DFT results

formula, symmetry, functional, absolute value of the energy difference with respect to the NaCl-type structure in the random-phase approximation [meV per atom]
wurtzite zinc telluride, -, derived from the RPA on a second structure type (on r2SCAN's orbitals), 328
wurtzite indium arsenide, "P6₃mc, hexagonal", derived from the RPA on a second structure type (on r2SCAN's orbitals), 201
wurtzite lithium iodide, -, derived from the RPA on a second structure type (on r2SCAN's orbitals), 16
zinc-blende MgSe, F-43m, derived from the RPA on a second structure type (on r2SCAN's orbitals), 10